We ran ωB97X-D3(BJ) on gaseous InH(NMe2)2 (name: bis(dimethylamido)hydridoindium) and found that its Hirshfeld charge on the In atom is 0.57 e, its Hirshfeld charge on the lone H on the central In is -0.13 e and its Hirshfeld charge on each dimethylamido ligand is -0.22 e.

When gaseous InMe2(NHMe)⁻ (doublet, anion of: dimethyl(methylamido)indium) is calculated with ωB97X-D3(BJ), the Hirshfeld charge on the In atom is 0.13 e, the Hirshfeld charge on each methyl ligand is -0.35 e, the Hirshfeld charge on the methylamido ligand is -0.43 e, the Hirshfeld spin population on the In atom is 0.71, the Hirshfeld spin population on each methyl ligand is 0.1 and the Hirshfeld spin population on the methylamido ligand is 0.10.

We ran ωB97X-D3(BJ) on gaseous InHF2 (name: difluorohydridoindium) and found that its Hirshfeld charge on the In atom is 0.80 e, its Hirshfeld charge on the H atom is -0.07 e and its Hirshfeld charge on each F atom is -0.36 e.

When gaseous InI3 (name: indium triiodide) is calculated with ωB97X-D3(BJ), the Hirshfeld charge on the In atom is 0.42 e and the Hirshfeld charge on each I atom is -0.14 e.

When gaseous InMe3(OH2) (name: aquatrimethylindium) is calculated with ωB97X-D3(BJ), the Hirshfeld charge on the In atom is 0.51 e, the least positive Hirshfeld charge on one methyl ligand is -0.23 e, the most positive Hirshfeld charge on one methyl ligand is -0.21 e and the Hirshfeld charge on the aqua ligand is 0.17 e.

When gaseous InMe(SH)⁺ (singlet, cation of: methyl(sulfanyl)indium) is calculated with ωB97X-D3(BJ), the Hirshfeld charge on the In atom is 0.90 e, the Hirshfeld charge on the methyl ligand is 0.06 e and the Hirshfeld charge on the sulfanyl ligand is 0.04 e.

We ran ωB97X-D3(BJ) on gaseous InH2(PH3)⁺ (singlet, cation of: dihydrido(phosphine)indium) and found that its Hirshfeld charge on the In atom is 0.70 e, its Hirshfeld charge on each lone H on the central In is -0.07 e and its Hirshfeld charge on the phosphine ligand is 0.43 e.

When gaseous InO⁺ (triplet, in loosely held pieces, cation of: indium monoxide) is calculated with ωB97X-D3(BJ), the Hirshfeld charge on the In atom is 0.88 e, the Hirshfeld charge on the O atom is 0.12 e, the Hirshfeld spin population on the In atom is 0.01 and the Hirshfeld spin population on the O atom is 1.99.

We ran ωB97X-D3(BJ) on gaseous InMePh⁺ (singlet, cation of: methyl(phenyl)indium) and found that its Hirshfeld charge on the In atom is 0.90 e, its Hirshfeld charge on the methyl ligand is 0.01 e and its Hirshfeld charge on the phenyl ligand is 0.09 e.

We ran ωB97X-D3(BJ) on gaseous InMe2(dmp)⁺ (doublet, cation of: (3-dimethylaminopropyl)dimethylindium (DADI)) and found that its Hirshfeld charge on the In atom is 0.62 e, its Hirshfeld charge on each methyl ligand is -0.09 e, its Hirshfeld charge on the 3-dimethylaminopropyl ligand is 0.57 e, its Hirshfeld spin population on the In atom is 0.12, its Hirshfeld spin population on each methyl ligand is 0.04 and its Hirshfeld spin population on the 3-dimethylaminopropyl ligand is 0.82.

We ran ωB97X-D3(BJ) on gaseous In(iPr)3⁺ (doublet, cation of: triisopropylindium) and found that its Hirshfeld charge on the In atom is 0.67 e, its least positive Hirshfeld charge on one isopropyl ligand is 0.03 e, its most positive Hirshfeld charge on one isopropyl ligand is 0.28 e, its Hirshfeld spin population on the In atom is 0.13, its lowest Hirshfeld spin population on one isopropyl ligand is 0.04 and its highest Hirshfeld spin population on one isopropyl ligand is 0.79.

When gaseous InCl2Br⁻ (doublet, anion of: bromodichloroindium) is calculated with ωB97X-D3(BJ), the Hirshfeld charge on the In atom is 0.23 e, the Hirshfeld charge on each Cl atom is -0.41 e, the Hirshfeld charge on the Br atom is -0.40 e, the Hirshfeld spin population on the In atom is 0.67, the Hirshfeld spin population on each Cl atom is 0.10 and the Hirshfeld spin population on the Br atom is 0.13.

When gaseous InCl3(NCMe)⁻ (doublet, in loosely held pieces, anion of: (acetonitrile)trichloroindium) is calculated with ωB97X-D3(BJ), the Hirshfeld charge on the In atom is 0.28 e, the Hirshfeld charge on each Cl atom is -0.39 e, the Hirshfeld spin population on the In atom is 0.69 and the Hirshfeld spin population on each Cl atom is 0.10.

When gaseous InCl(OH2)⁺ (doublet, cation of: aquachloroindium) is calculated with ωB97X-D3(BJ), the Hirshfeld charge on the In atom is 0.83 e, the Hirshfeld charge on the Cl atom is -0.11 e, the Hirshfeld charge on the aqua ligand is 0.28 e, the Hirshfeld spin population on the In atom is 0.73, the Hirshfeld spin population on the Cl atom is 0.22 and the Hirshfeld spin population on the aqua ligand is 0.05.

When gaseous InH2Me (name: dihydrido(methyl)indium) is calculated with ωB97X-D3(BJ), the Hirshfeld charge on the In atom is 0.50 e, the Hirshfeld charge on each lone H on the central In is -0.15 e and the Hirshfeld charge on the methyl ligand is -0.19 e.

We ran ωB97X-D3(BJ) on gaseous InMe(NHtBu)⁻ (singlet, anion of: (tert-butylamido)(methyl)indium) and found that its Hirshfeld charge on the In atom is -0.10 e, its Hirshfeld charge on the methyl ligand is -0.42 e and its Hirshfeld charge on the tert-butylamido ligand is -0.49 e.

When gaseous InCl2(SMe)⁻ (doublet, anion of: dichloro(methanethiolato)indium) is calculated with ωB97X-D3(BJ), the Hirshfeld charge on the In atom is 0.22 e, the Hirshfeld charge on each Cl atom is -0.42 e, the Hirshfeld charge on the methanethiolato ligand is -0.37 e, the Hirshfeld spin population on the In atom is 0.69, the Hirshfeld spin population on each Cl atom is 0.08 and the Hirshfeld spin population on the methanethiolato ligand is 0.15.

When gaseous InBr (name: indium monobromide) is calculated with ωB97X-D3(BJ), the Hirshfeld charge on the In atom is 0.34 e and the Hirshfeld charge on the Br atom is -0.34 e.

We ran ωB97X-D3(BJ) on gaseous InCl2(SMe) (name: dichloro(methanethiolato)indium) and found that its Hirshfeld charge on the In atom is 0.60 e, its Hirshfeld charge on each Cl atom is -0.25 e and its Hirshfeld charge on the methanethiolato ligand is -0.10 e.

When gaseous InFI⁺ (singlet, cation of: fluoroiodoindium) is calculated with ωB97X-D3(BJ), the Hirshfeld charge on the In atom is 1.02 e, the Hirshfeld charge on the F atom is -0.24 e and the Hirshfeld charge on the I atom is 0.22 e.

When gaseous InF3(SMe2)⁺ (doublet, in loosely held pieces, cation of: (dimethyl sulfide)trifluoroindium) is calculated with ωB97X-D3(BJ), the Hirshfeld charge on the In atom is 1.03 e, the least positive Hirshfeld charge on one F atom is -0.31 e, the most positive Hirshfeld charge on one F atom is -0.28 e, the Hirshfeld spin population on the In atom is 0.01, the lowest Hirshfeld spin population on one F atom is 0.00 and the highest Hirshfeld spin population on one F atom is 0.06.

We ran ωB97X-D3(BJ) on gaseous InMe2(NMe3)⁻ (singlet, anion of: dimethyl(trimethylamine)indium) and found that its Hirshfeld charge on the In atom is -0.16 e, its Hirshfeld charge on each methyl ligand is -0.42 e and its Hirshfeld charge on the trimethylamine ligand is 0.00 e.

When gaseous In(acac) (name: (acetylacetonato)indium) is calculated with ωB97X-D3(BJ), the Hirshfeld charge on the In atom is 0.31 e and the Hirshfeld charge on the acetylacetonato ligand is -0.31 e.

We ran ωB97X-D3(BJ) on gaseous InMe(Me-amd)⁺ (singlet, cation of: (N,N'-dimethylacetamidinato)(methyl)indium) and found that its Hirshfeld charge on the In atom is 0.86 e, its Hirshfeld charge on the methyl ligand is 0.00 e and its Hirshfeld charge on the N,N'-dimethylacetamidinato ligand is 0.14 e.